Computed values

- W (110), bare, reaction [C2H5O]* + Ru(tmm)(CO)3 → [C2H5O]Ru(tmm)(CO)2* + CO (Ru(tmm)(CO)3 = tricarbonyl(trimethylenemethane)ruthenium) at a full inhibitor layer of ethanol (bound by EtOH → C2H5O* + ½ H2; 6.7 per nm²), 1.48 nm² cell, gas at 10 Pa: transition-state theory on optB88-vdW//r2SCAN+rVV10 (remark: not checked against measurements; from a constrained structure, not a true saddle; the final products' energy is unknown; with estimated vibrations) log10 of net reaction events per site per second at 150 °C, disregarding competing reactions -60.5, log10 of net reaction events per site per second at 250 °C, disregarding competing reactions -49.7, log10 of net reaction events per site per second at 350 °C, disregarding competing reactions -42.3
- TiN(111) ending in a complete oxygen layer at the would-be nitrogen sites, with every third O atom bonded to H, reaction H2 → H* + H*, 0.93 nm² cell, gas at 10 Pa: transition-state theory on rev-vdW-DF2//r2SCAN+rVV10 (remark: r2SCAN+rVV10 missed its lab check on barriers; the product can fall back, so it assumes a further step that takes 1 s; with estimated vibrations) log10 of net reaction events per site per second at 150 °C, disregarding competing reactions -28.4, log10 of net reaction events per site per second at 250 °C, disregarding competing reactions -22.4, log10 of net reaction events per site per second at 350 °C, disregarding competing reactions -20.0, log10 of net reaction events per site per second at 450 °C, disregarding competing reactions -18.7
- SiOCH model surface of methylated a-SiO2 (2.8 Si-CH3/nm², 1.4 OH/nm²), reaction O-H* + RuCpEt(CO)2 → O-RuEt(CO)2* + CpH (RuCpEt(CO)2 = dicarbonyl(cyclopentadienyl)(ethyl)ruthenium) at a full inhibitor layer of (dimethylamino)trimethylsilane (bound by SiMe3(NMe2) + H* → SiC3H9* + C2H7N; 0.7 per nm²), 1.45 nm² cell, gas at 10 Pa: transition-state theory on r2SCAN+rVV10 (remark: not checked against measurements; one patch of a glass that a learned potential made; the slab may have a lower form; with estimated vibrations) log10 of net reaction events per site per second at 150 °C, disregarding competing reactions -15.6, log10 of net reaction events per site per second at 250 °C, disregarding competing reactions -12.1, log10 of net reaction events per site per second at 350 °C, disregarding competing reactions -10.0
- Ru (0001), bare, reaction triazole → C2H3N3* (with its ring open; triazole = 1,2,4-triazole), 1.01 nm² cell, gas at 10 Pa: transition-state theory on r2SCAN+rVV10 (remark: this method missed its lab check on sticking probabilities; with estimated vibrations) log10 of net reaction events per site per second at 150 °C, disregarding competing reactions 4.5, log10 of net reaction events per site per second at 250 °C, disregarding competing reactions 4.4, log10 of net reaction events per site per second at 350 °C, disregarding competing reactions 4.4, log10 of net reaction events per site per second at 450 °C, disregarding competing reactions 4.4